DFT results

[DFT (PBEsol)] KTlTiF6 [No. 156]: static permittivity = 18.4
[DFT (PBEsol)] Ba2WTeO8 [No. 82]: static permittivity = 10.2
[DFT (PBEsol)] Al3GaP2As2 [No. 6]: static permittivity = 11.7
[DFT (PBEsol)] Ca2AsBr [No. 156]: static permittivity = 9.6
[DFT (PBEsol)] AlGa3N4 [No. 221] (remark: doubtful): static permittivity = 39.8
[DFT (PBEsol)] Hf2N2S [No. 194]: static permittivity = 20.1
[DFT (PBEsol)] Al2PAs [No. 160]: static permittivity = 11.0
[DFT (PBEsol)] digallium pentatelluride [No. 87] (remark: doubtful): static permittivity = 25.5
[r2SCAN+D3(BJ)] MgCd2ZnTe4 [No. 82]: static permittivity = 9.5
[PBE+U+D3(BJ)] Zn4TeS3 [No. 215]: static permittivity = 9.7
[DFT (PBE)] MgZnSe2 [No. 115]: static permittivity = 9.0
[DFT (PBEsol)] SnSi2GeO8 [No. 3]: static permittivity = 14.4